Simulation summary

Crystal	Symmetry	Case	Theory	Remark	Result
indium zinc oxide (amorphous, 5 In per 1 Zn)	-	O atom (of a hydroxyl; neighbours Zn at 2.06 Å (which has 4 O), In at 2.21 Å (5 O), In at 2.46 Å (6 O); H at 0.972 Å; 0.97 Å from the defect) at an O vacancy holding two H (charge +2; as one H on metal and a hydroxyl; the missing O was bonded to 3 In; nearest metals In at 2.0 Å, In at 2.1 Å, In at 2.3 Å, Zn at 3.4 Å and In at 3.6 Å)	r2SCAN meta-GGA	such values missed their lab check; a learned potential made the glass	C_Q(¹⁷O) -5.77 MHz; asymmetry parameter of the nuclear quadrupole interaction 0.54
zinc-blende ZnS	-	(Vac_Zn–Vac_S) defect complex, charge -2, atom: S with 3 Zn at 2.26 Å, 2.2 Å from the defect	HSE06 ΔSCF on r2SCAN geometries	such values missed their lab check, which had only other elements	S 2p binding energy shift with respect to the pristine bulk -1.60 eV
Ti interstitial in hydrogenated amorphous silicon nitride (a-SiN:H, 20 at.% H)	-	charge +3, Fermi level at mid-gap, mean over cells' lowest sites	r2SCAN meta-GGA	not checked against measurements; the glass is a bond-switching model	solution energy referenced to bulk Ti 2.46 eV; solution energy relative to an isolated Ti atom -2.18 eV
ZB AlN containing 16.7% beryllium and 16.7% titanium (cation basis)	-	stress-free, one quasi-random Al32Be8Ti8N48 cell	HSE06 on r2SCAN+rVV10 geometries	not checked against measurements	valence-band-edge shift from the wurtzite phase, referenced to the anions -0.43 eV; conduction band minimum relative to that of the wurtzite phase, anion-aligned -0.13 eV
diamond (Fd-3m) with Ge on 1.56% of the C sites (2.8×10²¹ cm⁻³)	-	periodic array of neutral dopants, at the undoped r2SCAN lattice, no spin-orbit coupling	r2SCAN meta-GGA	the same calculation in HSE06 missed its lab check	calculated change in the gap between the host-like VBM and CBM on doping -0.227 eV
InP	F-43m	Ni on In's site at the perfect screw dislocation, Burgers vector 1/2⟨110⟩, line along ⟨110⟩, core structure: glide set, reconstructed with a double period, one defect per 16.7 Å of line	r2SCAN meta-GGA	-	d_NN(Ni) at the dislocation core, q = 0 2.19 Å; Löwdin charge on Ni at the dislocation core in charge state 0 0.57 e; Hirshfeld moment on the Ni atom at the dislocation core (q = 0) 0.68 μB; separation between the most favourable binding site and the centre of the dislocation core in charge state 0 1.9 Å; excess Voronoi volume of its most stable site in the clean dislocation core, for charge state 0 10.8 %
corundum (Al2O3)	-	(Y_Al–La_Al) defect complex, charge -1, spin 1/2, about C1 symmetry	DD-PBE0 on HSE06 geometries	-	total spin population on the Al atoms 0.08 electrons; total spin population on the La atoms 0.23 electrons; total spin population on the O atoms 0.38 electrons; total spin population on the Y atoms 0.30 electrons
amorphous Si3N4 with 4.3 NH2 and 4.3 NH per nm²	-	etch step (*N)3Si(NH2) + HCl(g) → (*N)2SiCl(NH2) + *NH (HCl breaking the Si-N back bond), at a site where one Si atom starts bonded to N at 1.73, N at 1.73, N at 1.79, N at 1.79 Å, 1.16 nm² cell	ωB97M-V//r2SCAN+rVV10	not checked against measurements; one patch of a glass that a learned potential made; one site of one small amorphous model; the surface is metastable, as it has a lower form	minimum ΔE_rxn over the sites sampled (separated reactants → product) -1.42 eV
the aqueous cleavage of the Si-O bond of Si(C6H5)(OH)2-OSiH3 (a cluster model of a low-k film or a silane's monolayer) by water	-	3 further explicit waters, in pure water, associative path	ωB97M-V/SMD//B3LYP-D4	this method missed its lab check	relative Gibbs energy of the pre-reactive complex (25 °C, separated reactants as zero) 5.7 kJ/mol; Gibbs energy of activation Δ‡G for TS1 measured from the isolated reactants (formation of the Si-O bond, 25 °C) 48.7 kJ/mol; Gibbs free energy of the first intermediate (adduct) relative to the separated reactants at 25 °C 48.1 kJ/mol; Gibbs free energy of the second transition state (H transfer) relative to the separated reactants at 25 °C 87.4 kJ/mol; G_rel of intermediate 2 (adduct, 25 °C, reference: reactants at infinite separation) 86.2 kJ/mol; Gibbs free energy change from the separated reactants to the product complex at 25 °C 23.6 kJ/mol
F-covered bixbyite In2O3(111) with 3.4 F atoms per nm²	-	reaction In* + 3 F* + 2 Htfac(g) → In vacancy + InF(tfac)2(g) + 2 HF(g) (tfac = trifluoroacetylacetonate) at a top In atom (originally bonded to 3 O and 3 F), 1.78 nm² cell	rev-vdW-DF2//r2SCAN+rVV10	r2SCAN+rVV10 missed its lab check on which materials etch	overall reaction energy, normalised to the number of atoms removed 4.54 eV
Be/Ge co-substituted wurtzite AlN with cation-site fractions of 16.7% Be and 16.7% Ge	-	stress-free, one quasi-random Al32Be8Ge8N48 cell, uniform polarization reversal through the layered hexagonal structure	r2SCAN meta-GGA	not checked against measurements	ferroelectric switching energy barrier 333.3 meV per formula unit; reaction energy of polarization switching, E_final − E_initial, without dopant rearrangement -0.7 meV per formula unit; spontaneous polarisation along c, taken as half the switched charge 140.1 μC/cm²
pristine Mo(110)	-	band of the umbrella of CH3 bonded to C (mixed with the antisymmetric deformation of CH3 bonded to C; the lower in wavenumber of 2 such; one mode per cell) at the reacting site before the step Et* → CH2=CH2* + H* (earlier: Et is adsorbed alone), 1.1 nm² cell	r2SCAN+rVV10	not checked against measurements	infrared intensity per cell for polarization perpendicular to the surface 3.9 km/mol
Zr_Al near the a-ZrO2/a-Al2O3 interface	-	1.0 Å into the amorphous Al2O3 from interface 1, at a site bonded to 5 O	HISS	one site in one model; shallow levels aren't counted	q(E_F = E_VBM), a-ZrO2 1 e; thermodynamically stable charge state for E_F at the a-ZrO2 CBM -1 e
amorphous In-Ga-Zn oxide (In:Ga:Zn = 2:1:2)	-	In atom (bonded to 6 O; 3.71 Å from the defect) at interstitial H (charge -1; as a hydroxyl; nearest metals In at 2.7 Å, Zn at 2.7 Å, Zn at 2.7 Å, Ga at 2.9 Å and Zn at 3.0 Å)	HSE06 on r2SCAN geometries	such values missed their lab check, which had only other elements; a learned potential made the glass; metals trap two of the electrons, and in HSE06 such forms are almost never as stable as charge +1; includes a lasting rearrangement of the glass	QCC C_Q for In-115 166 MHz
α-cristobalite SiO2(101) with 4.9 single silanols per nm²	-	band of the rock of CH3 bonded to C (the higher in wavenumber of 2 such; 2 modes per cell) at the reacting site after the step O-H* + Hf(MeCp)2Me(OMe) → O-Hf(MeCp)2Me* + MeOH, 1.6 nm² cell	DFT (PBEsol)	such values missed their lab check in r2SCAN+rVV10; the product may have lower forms	intensity-weighted ⟨ν̃_harm⟩ 997 cm⁻¹
bare CoSi2(111), ending in a Si-Co-Si trilayer	-	ordered monolayer of the amine C12H27N (R-NH2 → RNH2*, R = dodecyl), 3.28 molecules per nm², 2 per cell	BEEF-vdW on rev-vdW-DF2 geometries	not checked against measurements	reaction energy per molecule relative to the uncoated surface and gas-phase molecules (negative = favorable) -1.28 eV; work function of the bare surface 5.37 eV
monoclinic (P21/c) ZrO2 with Ca on 6.25% of the cation sites and Mo on 6.25% of the cation sites	-	stress-free, one quasi-random Zr28Ca2Mo2O64 cell	r2SCAN meta-GGA	not checked against measurements	calculated E_gap (counting any defect levels) 2.18 eV
bilayer of H-WSTe (S-W-Te from the bottom) on H-WSTe (Te-W-S from the bottom) in AbA AbA stacking	-	sites lettered from the bottom, anions in capitals	HSE06-D3(BJ) on r2SCAN+rVV10 geometries	not checked against measurements; sensitive to the layer spacing, which this method didn't relax	total energy referenced to the AbA BcB-stacked structure 148.39 meV per unit cell
Al(CH3)2ClI on η2-CuAl(001) with mixed Al/Cu termination (cell axes ordered b < c < a)	-	-	RPBE//rev-vdW-DF2	the same calculation in rev-vdW-DF2 missed its lab check	ΔE_form, energy zero set by solid Al and CH4, HCl, HI and H2 gases -1.82 eV
interstitial O near the interface of amorphous Al2O3 on amorphous InGa3Zn2O8	-	0.8 Å into the amorphous InGa3Zn2O8 from interface 1, bonded to 1 O + 1 Zn at charge +1, bonded to 1 Al + 1 Ga + 1 Zn at charge -2	HISS	one site in one model; includes a wider rearrangement of the stack; the defect moves or rebonds away from this site; not converged with the cell's size; its depth differs with its charge; the same calculation in HSE06 missed its lab check	defect effective U parameter centered on charge state -1 -1.08 eV
gallium zinc oxide (amorphous, 1 Ga per 2 Zn)	-	O atom (bonded to 1 Ga and 3 Zn; 2.85 Å from the defect) at interstitial H (charge +1; as a hydroxyl; nearest metals Ga at 2.2 Å, Ga at 2.4 Å, Zn at 2.5 Å, Zn at 2.7 Å and Zn at 2.9 Å)	HSE06 on r2SCAN geometries	such values missed their lab check; a learned potential made the glass; the sign means little, as η is near 1	C_Q(¹⁷O) -1.94 MHz
[Bi(H3SiO4)2(H2O)3]⁺ in aqueous solution	-	roughly square pyramidal, singlet, ligand bound by 2 O, protonated at O ×6; ligand, in any protonation state: silicate	B3LYP-D4/C-PCM with no outer waters	-	highest harmonic frequency 3817 cm⁻¹
4H-SiC	P6_3mc	(Sc_Si–Be_Si) defect complex, in its lowest form at each charge	HSEsol	not checked against measurements	defect relaxation volume in charge state -2 at E_F = E_VBM 7.4 Å³; relaxation volume of the defect with charge -2, electron chemical potential at the CBM 6.7 Å³; slope of defect formation energy vs. (001) biaxial tensile strain, charge state -2, Fermi level at VBM -233 meV/%; lowest slope of formation energy vs. tensile strain among defect orientations, uniaxial stress along [100], charge -2, Fermi level at the valence band maximum -92 meV/%; maximum strain derivative of the defect formation energy over orientations, uniaxial tension along [100], charge state -2, Fermi level at the VBM -90 meV/%
Co	Fm-3m	He migration by the interstitial mechanism, ferromagnetic	r2SCAN on rescaled RPBE geometries	not checked against measurements; this functional tends to overestimate metals' moments	3D migration energy barrier E_m without zero-point correction 0.03 eV; ZPE-corrected 3D migration barrier (ZPE from RPBE) -0.01 eV
indium gallium oxide (amorphous, 1 In per 1 Ga)	-	Ga atom (neighbours O at 1.81, 1.88 and 1.97 Å; H at 1.56 Å; nearest metal Ga at 2.77 Å; 1.56 Å from the defect) at an O vacancy holding one H (charge -1; as H on metal; the missing O was bonded to 1 In and 2 Ga; nearest metals Ga at 2.0 Å, Ga at 2.2 Å, In at 2.3 Å, In at 2.8 Å and In at 3.5 Å)	HSE06 on r2SCAN geometries	such values missed their lab check; a learned potential made the glass; metals trap two of the electrons, and in HSE06 such forms are almost never as stable as charge +1; includes a lasting rearrangement of the glass	nuclear quadrupole coupling constant C_Q of ⁷¹Ga 34.5 MHz; asymmetry parameter of the nuclear quadrupole interaction 0.60
Ge(001)-(2×1):H	-	reaction H* + H* → H2(g) (recombinative desorption) at facing atoms of two dimer rows (Ge-H and Ge-H), 2.56 nm² cell	HSE06-D3(BJ)//r2SCAN+rVV10 with a ωB97M-V cluster correction	r2SCAN+rVV10 missed its lab check on barriers	energy barrier 2.73 eV
planar-constrained hexagonal h-GaN with 33.3% of the cations replaced by Gd	-	clamped to the wurtzite phase's (0001) plane at -2% biaxial strain, one quasi-random Ga32Gd16N48 cell	DFT (PBEsol)	not checked against measurements	lattice parameter a 3.337 Å; unit-cell dimension along the c axis 5.803 Å
rearranged configuration of clean monoclinic ZrO2(001) after HBr adsorption at 0.9 molecules/nm²	-	1.07 nm² cell	RPBE//r2SCAN+rVV10	-	shift of the vacuum level from the unmodified surface, relative to the potential deep in the slab -0.21 eV
gaseous InMeBr	-	name: bromo(methyl)indium	binary-encounter-Bethe (BEB) theory on G0W0 levels//ωB97X-D3(BJ)	this method missed its lab check	peak total electron-impact ionisation cross-section 12.4 Å²
Ti2N	P4_2/mnm	Br_i center, another low site, Br takes a site of N and pushes that atom out, Br next to 6 Ti, host N displaced off the lattice sites, 0.04 Å from the nearest ideal N site	r2SCAN meta-GGA	-	shortest Br-Ti interatomic distance 2.29 Å
NH2 on clean Si(111)-(2×2) with adatoms and rest atoms	-	coverage 0.65 per nm², intact	rev-vdW-DF2//r2SCAN+rVV10	the same calculation in r2SCAN+rVV10 missed its lab check; the gap nearly closes, so it's sensitive to the cell and method	energy of adsorption, negative when adsorption is favorable -3.57 eV
indium zinc oxide (amorphous, 1 In per 1 Zn)	-	In atom (bonded to 5 O; to 4 O without the defect; 2.76 Å from the defect) at interstitial H (charge -1; as a hydroxyl; nearest metals Zn at 2.3 Å, Zn at 2.5 Å, In at 2.8 Å, Zn at 3.3 Å and In at 3.3 Å)	HSE06 on r2SCAN geometries	such values missed their lab check, which had only other elements; a learned potential made the glass; it may ionize in a larger cell; metals trap two of the electrons, and in HSE06 such forms are almost never as stable as charge +1	QCC C_Q for In-115 230 MHz